{"compound": "TaTiIr10", "space_group": "No. 47", "system": "-1% biaxial strain in the (001) plane", "method": "DFT-r2SCAN", "distance from Ti to its farthest first-shell neighbor [Å]": 2.753, "lattice strain Δd/d0 of the (001) planes [%]": 0.875}